Computed values

## hydroxylated α-Al₂O₃(11̄02) surface with 4.1 terminal and 4.1 bridging OH groups per nm²
r2SCAN ΔSCF on r2SCAN+rVV10 geometries results
remark: its calibration, in a metal, may not carry over
BE(Al 2p3/2) relative to E_vac for interior atoms ~6 Å beneath the surface (single-line experimental calibration): 78.97 eV